DFT results

We ran r2SCAN ΔSCF on r2SCAN+rVV10 geometries on a Ru atom (in HO2Ru; bonded to H and 2 O, and to C of the surface) of reacted RuO4 (split into HORu (with H from the slab, on C) and 3 × O (on Si)) on silicon (111) surface with one CH$_{3}$ bonded to every outermost atom (coverage 0.87 × 10¹⁴ cm⁻²) (remark: not checked against measurements; other products may be lower; less sure for a transition metal in a compound) and found that its ΔBE_initial(Ru 3d5/2) vs. Ru bonded to 4 O in RuO$_{4}$(g) is -7.94 eV.